Computed values

| Crystal | Case | Theory | Remark | Result |
|---|---|---|---|---|
| in-layer Mn interstitial defect in free-standing ML 2H-MoSe2 | - | r²SCAN+rVV10 | - | stable charge state at midgap Fermi level 0.00 e |
| vitreous Ga2O3 | one Ar atom, at the limiting aperture of a single model cell, centered 2.05 Å from the closest atom of the undeformed glass, with a nearest contact of 2.48 Å from diffusant Ar to network Ga | rev-vdW-DF2 on r²SCAN+rVV10 geometries | not checked against measurements; a learned potential made the glass; bonds of the glass change; one of the path's saddles is unconfirmed, so the barrier may be too low; a lower path may be missing | activation energy of permeability (peak of the lowest-barrier path across the glass, gas-phase reference) 4.11 eV; diffusion barrier (highest point on the lowest-barrier path through the glass, relative to the lowest-energy site) 3.17 eV |